According to r²SCAN+U shifted to the HSE06 gap, LiCoFeO4 (Imma) has a refractive index at 589 nm (along a) of 2.44, a refractive index at 589 nm (along b) of 2.61 and a refractive index at 589 nm (along c) of 2.55.